DFT results

compound & symmetry & system & method & remark & result & measured \\
\hline
BO_ads → B_ads + O_ads on tetragonal-phase WSi₂(112), Si-terminated & - & - & harmonic transition-state theory on optB88-vdW//rev-vdW-DF2 & the same calculation in rev-vdW-DF2 missed its lab check on barriers; the surface itself rearranges; a lower path, on which other bonds change too, may exist; the barrier may be too low, as DFT didn't follow the whole path & log10 of the forward rate constant in s⁻¹ at 200 °C -3.6; log10 of the forward rate constant in s⁻¹ at 300 °C -0.7; log10 of the forward rate constant in s⁻¹ at 400 °C 1.3 & - \\
Mo(CO)₅(ads) → Mo(CO)₄(ads) + CO(ads) on Mo₃Si(110) with Si termination & - & - & RPBE//rev-vdW-DF2 & this method puts whole depositions too far uphill; a bond is so stretched that an adsorbate may be little more than its pieces & ΔE of reaction with adsorbates at infinite separation -1.26 eV & - \\
gaseous Mo(NtBu)Br2 & - & name: dibromo(tert-butylimido)molybdenum & binary-encounter-Bethe (BEB) theory on Hartree-Fock orbitals with an ωB97M-V threshold & not checked against measurements; Hartree-Fock's electronic state may differ from DFT's & 70 eV total electron ionisation (EI) cross-section 23.6 Å²; 100 eV total electron ionisation (EI) cross-section 22.8 Å²; 200 eV total electron ionisation (EI) cross-section 17.9 Å²; 500 eV total electron ionisation (EI) cross-section 10.4 Å²; 1000 eV total electron ionisation (EI) cross-section 6.30 Å² & - \\
InGaZnO₄ in a low-density amorphous state at 4.75 g/cm³ & - & O atom (bonded to 2 In and 2 Zn; 3.33 Å from the defect) at an O vacancy holding one H (charge -1; as H on metal; the missing O was bonded to 2 In and 1 Ga; nearest metals Ga at 1.9 Å, In at 2.0 Å, In at 2.2 Å, Zn at 3.3 Å and Zn at 3.4 Å) & HSE06 on r2SCAN geometries & such values missed their lab check; a learned potential made the glass; the structure isn't a minimum in HSE06; metals trap two of the electrons, and in HSE06 such forms are almost never as stable as charge +1 & ¹⁷O NMR quadrupolar coupling parameter C_Q 4.50 MHz & - \\
TiN & Fm-3m & B step (close-packed, with a triangular microfacet) on the N-ended (111) surface, unreconstructed, one layer high, from the vicinal (553) surface with terraces 11.2 Å wide, second lowest-energy edge termination in PBEsol at midway chemical potentials, whose least coordinated atom is N with 2 neighbours, with 0.33 more N atoms per period than the crystal and its terraces would have & LDA on rescaled PBEsol geometries & the same calculation in r2SCAN+rVV10 missed its lab check; may include a rearrangement that the flat terrace's cell can't make; the unreconstructed terrace may be unstable against steps & step-edge formation energy per repeat (Δμ at the centre of the window between the elemental limits) 2365 meV; ledge energy per unit length at the centre of the chemical potential window set by the pure elements 799.9 meV/Å; E_step per period (Ti-rich, μ_Ti = μ of pure Ti) 3091 meV; E_step per period (N-rich, μ_N = μ of pure N) 1639 meV & - \\
reaction of AlH(CH₃)₂ with HCl to form AlH(CH₃)Cl and CH₄ in the gas phase & - & - & CCSD(T)//ωB97X-D3(BJ) & - & enthalpy of reaction at 298 K -170.2 kJ mol⁻¹ & - \\
amorphous InGaZnO_x (In/Ga/Zn molar ratio 2/1/2) & - & O atom (bonded to 2 In, 1 Ga and 1 Zn; to 2 In and 1 Ga without the defect; 3.84 Å from the defect) at interstitial H (charge -1; as a hydroxyl; nearest metals Ga at 2.3 Å, In at 2.4 Å, Zn at 2.7 Å, In at 2.7 Å and Zn at 2.8 Å) & HSE06 on r2SCAN geometries & such values missed their lab check; a learned potential made the glass; it may ionize in a larger cell; metals trap two of the electrons, and in HSE06 such forms are almost never as stable as charge +1; the sign means little, as η is near 1 & ¹⁷O NMR quadrupolar coupling parameter C_Q -2.20 MHz & - \\
α-quartz SiO₂ & #154 & O–O complex (Oᵢ–Oᵢ), charge +1, spin 1/2, about C2 symmetry, nucleus: Si with 4 O at 1.59 to 1.64 Å, 2.83 Å from the atom with the most spin, mean of 2 alike & HSE06 & - & net spin within the atom's Voronoi cell 0.000 electrons & - \\
amorphous InGaZnO_x (In/Ga/Zn molar ratio 3/1/2) & - & In atom (bonded to 6 O at 2.10 to 2.30 Å), sample 7, generated by quenching, no defect introduced & r2SCAN with semicore states & such values missed their lab check, which had only other elements; a learned potential made the glass & ¹¹⁵In quadrupole coupling C_Q (eQV_zz/h) 158 MHz & - \\
amorphous In-Zn oxide (In:Zn = 1:2) & - & O atom (neighbours Zn at 1.89 Å (which has 3 O), Zn at 1.99 Å (3 O), Zn at 2.03 Å (4 O), Zn at 2.31 Å (5 O), In at 2.64 Å (6 O); 2.53 Å from the defect) at an O vacancy (charge +1; the missing O was bonded to 3 Zn; nearest metals Zn at 1.7 Å, Zn at 1.8 Å, Zn at 2.1 Å, Zn at 2.9 Å and Zn at 3.2 Å) & r2SCAN & a learned potential made the glass; it may ionize in a larger cell; this form is never the stable one in HSE06 & spin-up minus spin-down s-electron count in the atomic PAW sphere 0.004 electrons; atomic p spin population (PAW sphere) 0.057 electrons & - \\
H₂SO₄-induced splitting of Si(OSiH₃)₃-OH (SiO₂ model cluster) at its Si–O bond under aqueous conditions & - & associative mechanism, 3 additional explicit waters, preformed etchant complex at 1 mol/L & ωB97M-V/C-PCM//B3LYP-D4 & this method missed its lab check & ΔG_RC relative to isolated reactants (T = 25 °C) 20.5 kJ mol⁻¹; Gibbs energy of activation for TS1 measured from the separated reactants (Si-O formation and H transfer, 25 °C) 66.0 kJ mol⁻¹; ΔG_IM relative to the sum of the isolated reactants (adduct intermediate, T = 25 °C) 62.7 kJ mol⁻¹; G(TS2) − G(separated reactants) for Si–O bond breaking with H transfer at 25 °C 63.7 kJ mol⁻¹; Gibbs free energy change from the separated reactants to the product complex at 25 °C 12.5 kJ mol⁻¹ & - \\
the gas-phase dissociation TaH2Cl2⁻ → TaHCl2⁻ + H & - & - & ωB97M-V//ωB97X-D3(BJ) & not checked against measurements; a ground state's spin is unsure & energy of dissociation at 0 K 3.35 eV & - \\
pristine Zr-terminated (101) surface of CuAl₂-type Zr₂Si & - & as-cut spacing of 0.38 Å from the top layer to the (Si) layer below, primitive surface cell & r2SCAN & not checked against measurements & fraction of electron reflection that is interband 0.31 & - \\
gaseous ZnClBr & - & name: bromochlorozinc & B2GP-PLYP-D3(BJ)//ωB97X-D3(BJ) & not checked against measurements & first adiabatic ionization energy 10.91 eV; vertical electron affinity 0.31 eV; electron affinity E(optimized neutral) − E(optimized anion) 1.14 eV; anion vertical electron detachment energy (VEDE) 2.34 eV & - \\
Ru(20-21) surface & #194 & vicinal surface without reconstruction, (10-10) terraces ending in two closely spaced planes, edge termination ranked second in stability by PBEsol, whose most undercoordinated atom is 6-coordinate Ru & PBEsol & not checked against measurements & E_vac − E_F 4.43 eV & Ru (hcp, P63/mmc): work function 4.71 eV (298 K) \\
gas-phase reaction InCl3(PMe3) → InCl3 + PMe3 & - & - & a collision-limit estimate on PBE0-D3(BJ) & not checked against measurements & log10 of the upper limit to the high-pressure-limit rate constant (s⁻¹) at 200 °C 1.2; log10 of the upper limit to the high-pressure-limit rate constant (s⁻¹) at 300 °C 4.1; log10 of the upper limit to the high-pressure-limit rate constant (s⁻¹) at 400 °C 6.2 & - \\
the aqueous cleavage of the Si-N bond of SiF3-N(SiH3)2 (a cluster model of silicon nitride) by HO2⁻ (keeping its O-O bond) & - & 3 further explicit waters, etchant at 1 mol/L, associative path & LC-ωPBE-D3(BJ)/SMD//B3LYP-D4 & this method missed its lab check; no saddle was found, so a constrained structure stands in for it; in ωB97M-V/SMD it lies below a neighboring minimum, so is no barrier from that side & G(TS1) − G(separated reactants) for Si–O formation at 25 °C 21.2 kJ mol⁻¹ & - \\
self-trapped holes (a peroxide at charge +2) in amorphous In-Ga-Zn oxide (In:Ga:Zn = 1:3:6) & - & on atoms within a few Å of an O site at the top of the valence band, originally bonded to Ga at 1.87 Å, Zn at 1.94 Å, Zn at 1.95 Å, Zn at 2.24 Å & r2SCAN & a learned potential made the glass; not checked against measurements, and a related check on crystals missed; a single hole may be bound too weakly; one site in one model; the holes would rather be in the valence band & (1+/0) donor level below the conduction band 1.68 eV; (1+/0) donor level above the valence band -0.01 eV & - \\
one copper adatom on a 1×1 commensurate platinum overlayer two atomic layers thick on Ir(111) & - & - & r2SCAN+rVV10 & the added element's arrangement is assumed & closest Pt separation at the diffusion saddle point (lowest-barrier hop) 2.41 Å; adatom z coordinate at the saddle point of the easiest hop, with the clean surface's topmost atom at z = 0 1.93 Å; atoms-in-molecules (AIM) charge at the saddle point of the minimum-barrier hop 0.41 e; Hirshfeld spin moment (absolute value) of the diffusing adatom at the top of the lowest hopping barrier 0.00 Bohr magnetons & - \\
gas-phase reaction Zn(C2H5)Br → Zn(C2H5) + Br & - & - & CCSD(T)//PBE0-D3(BJ) & not checked against measurements & reaction enthalpy at 298 K 406.1 kJ mol⁻¹ & - \\
4H-SiC & - & O–N complex (Oᵢ–Nᵢ), 4H polytype, charge +2, spin 1/2, about Cs symmetry, nucleus: N with 2 C at 1.39 to 1.43 Å and 1 Si at 1.68 Å, part of the defect and with the most spin & PBEsol on HSE06 geometries & - & ¹⁴N Fermi contact hyperfine constant 7.50 MHz; ¹⁴N anisotropic hyperfine constant b (A∥ = a + 2b) 15.0 MHz; ¹⁴N quadrupole coupling constant e²qQ/h 2.84 MHz; net spin within the atom's Voronoi cell 0.258 electrons & - \\
Cu₂O(100) with 5.6×10¹⁴ cm⁻² bridging OH (copper native oxide model) & - & reaction [C4H12NSi]* + Ru(tmm)(CO)3 → [C4H12NSi]Ru(tmm)(CO)2* + CO (Ru(tmm)(CO)3 = tricarbonyl(trimethylenemethane)ruthenium) at a full inhibitor layer of bis(dimethylamino)dimethylsilane (bound by SiMe2(NMe2)2 + H* → SiC4H12N* + C2H7N; 1.4 per nm²), less one molecule per cell,, A = 1.43 nm² per cell & rev-vdW-DF2//r2SCAN+rVV10 & not checked against measurements; an unconfirmed saddle & apparent barrier (transition state vs. separated reactants) 1.56 eV; activation energy from the adsorbed state 2.13 eV & - \\
bare α-Al2O3(0001) & - & intact adsorbed thiophene, coverage 0.73 per nm² & r2SCAN on r2SCAN+rVV10 geometries & - & change in vacuum level on adsorption (after minus before) -0.43 eV & - \\
amorphous hydrogenated carbon (a-C:H) containing 36 at.% hydrogen (C₉₆H₅₄ model) & - & one CO2 molecule, bottleneck of one supercell, 24-atom C ring, centered 2.03 Å from the nearest atom of the pristine host, shortest guest–host distance 1.91 Å for O···H & r2SCAN+rVV10 & the glass is a bond-switching model; for the intact gas, which may also react with the glass & jump length across the barrier 2.1 Å; largest net atomic displacement in the glass network on barrier crossing 0.8 Å; diffusion barrier of that individual hop from its less stable site, with coarser settings 0.11 eV; single-jump E_a from the more stable side (coarser settings) 0.21 eV & - \\